DFT results

1. 2H-WS2 [P63/mmc], Cl on S's site next to interstitial H: r²SCAN metastable transition level above valence band (+2/+1) 0.29 eV, metastable transition level above valence band (+1/0) 0.12 eV
2. kesterite-type Cu2ZnSnSe4, substitutional Fe on the Sn site: r²SCAN with HSE06 band edges (remark: further charges may be stable) unpaired electrons (charge -1) 5
3. ZnSnSb0.75P1.25 [I-42d], random alloy: r²SCAN+rVV10 mean nearest neighbour distances (Zn–Sb) 2.61 Å, mean nearest neighbour distances (Zn–P) 2.39 Å, mean nearest neighbour distances (Sn–Sb) 2.77 Å, mean nearest neighbour distances (Sn–P) 2.55 Å
4. hexagonal Sc3Mg3Rh2(11-20) [P-62m], Mg-terminated, with 2 Sc beneath: r²SCAN work function 3.34 eV
5. orthorhombic ZnSiN2, neutral Zn vacancy, Zn-rich chemical potentials: r²SCAN formation energy 5.21 eV
6. CaTaO2N [Pmc21], (100) surface, ending in half a plane of CaO over O: r²SCAN tensile surface stress averaged over directions -1.2 N/m
7. orthorhombic SrAuZn2Al(011) [Imm2], Sr-terminated, with Al beneath and, on the other side, Zn-terminated, with Zn and Au beneath: r²SCAN mean surface energy 0.99 J/m², mean tensile surface stress averaged over directions -0.3 N/m
8. Si2ON2 [Cmc21], C on N's site: r²SCAN with HSE06 band edges emission width at 300 K (electron capture at charge 0) 0.74 eV
9. triclinic PbC12N4H10Cl2 [P-1]: r²SCAN+rVV10 exfoliation energy 13.9 meV/Å², exfoliation energy 31 meV/atom, layer ionisation energy 5.33 eV
10. Ba8Al10O5(BO3)12 [P-1], Al on B's site, site 2i at 0.4 0.72 0.65, in the growth that favours it most: r²SCAN with HSE06 band edges (remark: further charges may be stable) formation energy with Fermi level at valence band top (charge 0) 0.91 eV, formation energy with Fermi level at valence band top (charge -1) 6.78 eV, formation energy with Fermi level at valence band top (charge -2) 12.49 eV
11. baddeleyite-type HfO2, substitutional In on the Hf site complexed with substitutional Zr on the Hf site: PBE0 binding energy (positive if they attract) (In_Hf(0) + Zr_Hf(0) → In_Hf–Zr_Hf(0)) 0.01 eV, binding energy (positive if they attract) (In_Hf(-1) + Zr_Hf(0) → In_Hf–Zr_Hf(-1)) 0.02 eV
12. Cu2HgO4 [I41/a], C on O's site: r²SCAN with HSE06 band edges (remark: further charges may be stable) zero phonon line (electron capture at charge +2) 0.89 eV, relaxation energy (electron capture at charge +2) 0.32 eV, emission peak if radiative (electron capture at charge +2) 0.57 eV, emission width at 300 K (electron capture at charge +2) 0.32 eV